formula	space group	theory	remark	highest zone-center phonon frequency [cm⁻¹]
Pb2GeSTe2	P3m1	PET-MAD-S 1.6 (machine-learned potential)	without LO-TO splitting	190